With GGA-PBEsol, we obtain for TaW<sub>2</sub> in Fmmm a mean atomic volume of 16.2 Å^3/atom.